Calculated properties

r²SCAN+rVV10 gives an O vacancy near the interface of amorphous SiO2 on single-layer MoS2 (4.1 Å into the amorphous SiO2 from interface 1, at a site bonded to 2 Si) (remark: one site in one model; a metastable level in HSE06; includes a wider rearrangement of the stack; the same calculation in HSE06 missed its lab check) a trap level Et(+2/+1) measured from EV of the MoS2 monolayer of 0.61 eV.